Computed values

DD-RSH-CAM with spin-orbit coupling run on YVO4 [I41/amd] finished: calculated DD-RSH-CAM E_g(min. direct) − E_g(fundamental) = 0.00 eV
DD-RSH-CAM with spin-orbit coupling run on CaGeSe2 [R-3m] finished: calculated DD-RSH-CAM E_g(min. direct) − E_g(fundamental) = 0.00 eV
DD-RSH-CAM with spin-orbit coupling run on chalcopyrite MgSnAs2 [I-42d, no. 122] finished: calculated DD-RSH-CAM E_g(min. direct) − E_g(fundamental) = 0.00 eV
DD-RSH-CAM with spin-orbit coupling run on Zn2GeSe4 [I-42m, no. 121] finished: calculated DD-RSH-CAM E_g(min. direct) − E_g(fundamental) = 0.00 eV
DD-RSH-CAM run on calcium ferrite-type MgAl2O4 [Pnma, no. 62] finished: calculated DD-RSH-CAM E_g(min. direct) − E_g(fundamental) = 0.00 eV
DD-RSH-CAM with spin-orbit coupling run on K2HfF6 [C2/c, no. 15] finished: calculated DD-RSH-CAM E_g(min. direct) − E_g(fundamental) = 0.08 eV
DD-RSH-CAM with spin-orbit coupling run on ordered inverse spinel Zn2SnO4 [P4122, no. 91] finished: calculated DD-RSH-CAM E_g(min. direct) − E_g(fundamental) = 0.02 eV
DD-RSH-CAM with spin-orbit coupling run on Ag4SiO4 [P42/n, no. 86] finished: calculated DD-RSH-CAM E_g(min. direct) − E_g(fundamental) = 0.54 eV
DD-RSH-CAM with spin-orbit coupling run on Sr3Nb2O8 [R-3m, no. 166] finished: calculated DD-RSH-CAM E_g(min. direct) − E_g(fundamental) = 0.00 eV
DD-RSH-CAM with spin-orbit coupling run on NaY(PO4)F [C2/m] finished: calculated DD-RSH-CAM E_g(min. direct) − E_g(fundamental) = 0.06 eV
DD-RSH-CAM with spin-orbit coupling run on BaGaF5 [P212121, no. 19] finished: calculated DD-RSH-CAM E_g(min. direct) − E_g(fundamental) = 0.00 eV
DD-RSH-CAM run on CaAl2O4 [P21/m] finished: calculated DD-RSH-CAM E_g(min. direct) − E_g(fundamental) = 0.00 eV
DD-RSH-CAM with spin-orbit coupling run on MgBe2Se3 [Cc, no. 9] finished: calculated DD-RSH-CAM E_g(min. direct) − E_g(fundamental) = 0.42 eV
DD-RSH-CAM with spin-orbit coupling run on ScWN3 [R3c, no. 161] finished: calculated DD-RSH-CAM E_g(min. direct) − E_g(fundamental) = 0.03 eV
DD-RSH-CAM with spin-orbit coupling run on Sb2Se2S [Pnma, no. 62] finished: calculated DD-RSH-CAM E_g(min. direct) − E_g(fundamental) = 0.11 eV
DD-RSH-CAM with spin-orbit coupling run on TlAlSiO4 [P21/c] finished: calculated DD-RSH-CAM E_g(min. direct) − E_g(fundamental) = 0.04 eV
DD-RSH-CAM with spin-orbit coupling run on InP finished: calculated DD-RSH-CAM E_g(min. direct) − E_g(fundamental) = 0.00 eV
DD-RSH-CAM with spin-orbit coupling run on Sc2MoO6 [P42/mnm, no. 136] finished: calculated DD-RSH-CAM E_g(min. direct) − E_g(fundamental) = 0.00 eV
DD-RSH-CAM with spin-orbit coupling run on ordered Mg0.2Zn0.8Se [P3m1, no. 156] finished: calculated DD-RSH-CAM E_g(min. direct) − E_g(fundamental) = 0.00 eV
DD-RSH-CAM with spin-orbit coupling run on MgZnSeS [P3m1, no. 156] finished: calculated DD-RSH-CAM E_g(min. direct) − E_g(fundamental) = 0.00 eV
DD-RSH-CAM with spin-orbit coupling run on SnSe2 [P21/c] finished: calculated DD-RSH-CAM E_g(min. direct) − E_g(fundamental) = 0.00 eV
DD-RSH-CAM with spin-orbit coupling run on Na3GeTe3 [C2/c] finished: calculated DD-RSH-CAM E_g(min. direct) − E_g(fundamental) = 0.08 eV
DD-RSH-CAM with spin-orbit coupling run on AgZn2AlTe4 [I-42m, no. 121] finished: calculated DD-RSH-CAM E_g(min. direct) − E_g(fundamental) = 0.00 eV